DFT results

formula; case; theory; remark; result
Si(001)-2×1 with all other surface sites capped by H; "band of the Si-Cl stretch of Cl bonded to Si (mixed with the motion of the slab's own bonds; one mode per cell) at the reacting site before the step Cl* + H* → HCl(g) (with both atoms from the first of two neighbouring top atoms that aren't dimerised (SiH-Cl and SiH-H); each site atom also has an outer H), in-plane cell area of 2.4 nm²"; rev-vdW-DF2; -; harmonic vibrational wavenumber ν̃ 510 cm^-1
α-cristobalite SiO₂(101) slab bearing 4.9 single silanols (≡Si-OH) per square nanometer of surface; "band of the Si-O stretch of OH bonded to Hf and Si (mixed with the motion of the slab's own bonds; one mode per cell) at the reacting site before the step Hf-O-H* + SiCl4 → Hf-O-SiCl3* + HCl (earlier: HfCl4 binds at O-H and loses Cl as HCl, then H2O replaces the grafted group's Cl with OH, releasing HCl (three times)), in-plane cell area of 1.6 nm²"; r2SCAN+rVV10; such values missed their lab check in r2SCAN+rVV10; harmonic vibrational wavenumber ν̃ 857 cm^-1
β-silicon nitride; substitutional titanium on the silicon site complexed with a hydrogen interstitial defect, charge +1, C1 symmetry, local vibrational mode: the 2nd highest of 4, a bend or wag of H across its bond to N; PBEsol at r2SCAN's lattice; -; ω_harm 1340 cm^-1